Computed values

Within r2SCAN, Pt7Si [Fm-3m, no. 225] is found to have a ΔH_f of -0.2 eV/atom.

ordered TiW0.5Mo0.5Co4 [P3m1, no. 156] (external pressure of 1.5 GPa) was studied in r2SCAN, where its DOS within ~0.4 eV of E_F equals 1.079 states/eV per atom, its spin polarization around the Fermi energy equals -32.04 % and its maximum site-projected spin moment equals 1.638 Bohr magnetons.